According to HSE, MgPSe2Br (space group C2/m) has a calculated smallest direct gap of 1.386 eV. According to HSE, orthorhombic Ag3Cu5 (space group Amm2, #38) has an average volume per atom of 14.3 Å^3/atom. According to SCAN+rVV10, orthorhombic ZnNiMg (space group Imma, #74) has a DOS within ~0.2 eV of EF of 0.411 states/eV per atom. According to GGA-PBEsol, monoclinic MgSiO3 (space group C2/m, #12) has a static dielectric constant of 7.7. Measurements on MgSiO3 (enstatite, Pbca) find a static permittivity of 8.23 (natural mineral). According to GGA-PBEsol, orthorhombic ZnSr2O3 (space group Immm, #71) has an E_f of -2.21 eV atom⁻¹. At the HSE level, lonsdaleite Si (-2% biaxial strain in the (11-20) plane) shows an a of 3.784 angstrom, a c-axis length of 6.203 angstrom, a ρ of 2.390 g cm⁻³, a ⟨dNN⟩ of 2.319 angstrom, a smallest first-neighbour distance of silicon of 2.319 angstrom and a maximum first-shell Si–neighbour separation r_max of 2.338 angstrom. As measured, unstrained Si (Fd-3m) has a density of 2329 kg/m³ (293 K). As measured, unstrained Si (Si(IV), hexagonal hP4, P63/mmc) has a = 3.8, c = 6.28 Å (293 K, metastable phase). According to r²SCAN, tetragonal W2CaBaO8 (space group I-4, #82) has an average volume per atom of 15.0 Å^3/atom. At the r2SCAN-L level, NbMo3 (space group Immm) shows a calculated bandgap of 0.00 eV. At the GGA-PBEsol level, rhombohedral BaPH (space group R3m, #160) shows a bulk modulus K of 36 GPa. At the HSE level, cubic SnCu3 (space group Pm-3m, #221) (remark: doubtful: the k-mesh, or the interpolation on it, may be too coarse) shows a DOS within ~0.2 eV of EF of 0.232 states/eV per atom and a Fermi-surface average of vF of 13.41 10⁵ m/s. At the MACE-MPA-0 (machine-learned potential) level, monoclinic Ta4W5 (space group C2/m, #12) (remark: without LO-TO splitting) shows an ω_max(Γ) of 186 cm-1. According to HSE, tetragonal Nb3HfP2 (space group I4mm, #107) has a calculated bandgap of 0.00 eV. At the r²SCAN level, monoclinic Mg6TeS5 (space group Cm, #8) shows an E_f of -1.54 eV atom⁻¹. According to HSE, monoclinic Tl2NaKI4 (space group P2/m, #10) (+3% uniaxial strain along [100]) has a calculated smallest direct gap of 3.530 eV. According to MS-PBEl, Ba5Sb4 (space group Cmce) has an E_f of -1.12 eV atom⁻¹. At the HSE level, rhombohedral Al4MgAs4Se (space group R3m, #160) shows a calculated bandgap of 2.03 eV.